HSE gives Mg3ZnSe2S2 (space group Pm) (2 + 2 superlattice) a median photon energy hν for optical transitions of 7.595 eV.